First-principles data

We ran HSE06 hybrid DFT on a neutral vacant S site in AgAsS in Pnma (48-atom cell) and found that its computed widest gap in the density of states around EF is 0.869 eV and its computed HOMO-LUMO gap is 0.869 eV.
When a neutral Ni-on-Co antisite in Rb2CoNi2S4 in Fmmm (36-atom cell) is calculated with r²SCANh, the computed widest gap in the density of states around EF is 1.585 eV, the computed HOMO-LUMO gap is 1.585 eV, the total spin magnetic moment of the cell is 3 μ_B and the largest local magnetic moment (spin contribution) is 1.098 μ_B.